When CaRu2C2 (Fddd) is calculated with MACE-MPA-0 (machine-learned potential), the compression modulus is 189 GPa.
We ran PBEsol on ordered LaZn₁.₅Cd₀.₅ (No. 187) and found that its compression modulus is 55 GPa.
When ordered HgSe₀.₇₅Te₀.₂₅ (No. 25) is calculated with Stillinger-Weber (force field), the compression modulus is 49 GPa.
When AgCl₆NaSr₂ (No. 146) is calculated with PET-OMAD-S (machine-learned potential), the compression modulus is 27 GPa.
We ran PET-OMat-S (machine-learned potential) on ordered Cd₁.₅Zn₀.₅In (No. 123) (remark: doubtful: it relaxed to a cell whose proportions differ from the given one's by over 8%) and found that its compression modulus is 36 GPa.
When HIrSSe (No. 160) is calculated with MACE-MPA-0 (machine-learned potential), the compression modulus is 44 GPa.
We ran PBEsol on LaMn2AlGaC (P4mm) and found that its compression modulus is 143 GPa.
We ran SevenNet-0 (machine-learned potential) on AlCaOY₂ (No. 123) and found that its compression modulus is 84 GPa.
When ordered Cs₂CdSe₀.₅S₁.₅ (No. 8) is calculated with PBEsol, the compression modulus is 21 GPa.
We ran PBEsol on ordered Cd₀.₅Hg₀.₅Se₀.₇₅Te₀.₂₅ (No. 6) and found that its compression modulus is 48 GPa.
When Ti₃VW₂ (No. 123) is calculated with HSE06 (remark: not the ground state; doubtful: it relaxed to a cell whose proportions differ from the given one's by over 8%), the compression modulus is 182 GPa.
We ran Stillinger-Weber (force field) on ordered CdS₀.₆Te₀.₄ (No. 160) and found that its compression modulus is 51 GPa.
We ran HSE06 on Mo₂Ti₃ (No. 139) and found that its compression modulus is 154 GPa.
We ran PET-OMat-S (machine-learned potential) on C₂HfNV₂ (No. 156) and found that its compression modulus is 249 GPa.
When CuHf₃N₄ (No. 221) is calculated with BEEF-vdW, the compression modulus is 248 GPa.
When HgPdZr (No. 129) is calculated with PBEsol, the compression modulus is 106 GPa.